{"formula": "magnesium gallium aluminum oxide (MgGaAlO4)", "sg": "Imma", "xc": "DFT-PBE", "mean electron effective mass [electron masses]": 0.32}
{"formula": "BiBr3", "sg": "P6322", "case": "-4.5% biaxial strain in the (0001) plane", "xc": "rev-vdW-DF2", "mean electron effective mass [electron masses]": 0.57}
{"formula": "Al2MgS2Se2", "sg": "R-3m", "case": "ε_biax = -2.4% in the (0001) plane", "xc": "PBE+D3(BJ)", "mean electron effective mass [electron masses]": 0.42}
{"formula": "lithium calcium phosphide (LiCaP)", "sg": "P-62m", "xc": "DFT (LDA)", "mean electron effective mass [electron masses]": 0.35}